DFT results

- monoclinic HfO2(010) between Mo(110) electrodes with 5.6 more O per nm², N on O's site (4.5 Å into the monoclinic HfO2(010) from the electrode's outer plane; nearest its centre are N at 0.0 Å, Hf at 2.0 Å and Hf at 2.0 Å) in a stack: PBEsol on r2SCAN geometries (remark: atoms' shifts narrowly missed their lab check; one small model of the interface) initial-state contribution to the defect-induced Hf 4f binding-energy shift ΔEB of an individual atom 2.0 Å from the defect center (algebraically lower of 2 distinct shifts at that distance) -0.61 eV, initial-state Hf 4f BE shift due to the defect for the atom with the higher of 2 distinct values 2.0 Å from its center -0.52 eV, change in initial-state Hf 4f binding energy caused by the defect at one atom 2.1 Å from its centre -0.43 eV, change in initial-state O 1s binding energy caused by the defect at one atom 2.6 Å from its centre -0.19 eV, initial-state contribution to the defect-induced O 1s binding-energy shift ΔEB of an individual atom 2.7 Å from the defect center (algebraically lower of 2 distinct shifts at that distance) -0.20 eV, initial-state O 1s BE shift due to the defect for the atom with the higher of 2 distinct values 2.7 Å from its center -0.11 eV
- Pt(111)/m-HfO₂(010)/Pt(111) MIM stack, interstitial F (1.9 Å into the monoclinic HfO2(010) from the electrode's outer plane; nearest its centre are F at 0.0 Å, Hf at 2.1 Å and Hf at 2.1 Å) in a stack: PBEsol on r2SCAN geometries (remark: atoms' shifts narrowly missed their lab check; one small model of the interface) initial-state contribution to the defect-induced Hf 4f binding-energy shift ΔEB of an individual atom 2.1 Å from the defect center (algebraically lower of 2 distinct shifts at that distance) -0.08 eV, initial-state Hf 4f BE shift due to the defect for the atom with the higher of 2 distinct values 2.1 Å from its center 0.03 eV, change in initial-state Pt 4f binding energy caused by the defect at one atom 2.2 Å from its centre 0.38 eV, initial-state contribution to the defect-induced O 1s binding-energy shift ΔEB of an individual atom 2.5 Å from the defect center (algebraically lower of 2 distinct shifts at that distance) -0.35 eV, initial-state O 1s BE shift due to the defect for the atom with the higher of 2 distinct values 2.5 Å from its center -0.16 eV, average initial-state O 1s BE shift due to the defect for 2 atoms 2.7 Å from its center -0.15 eV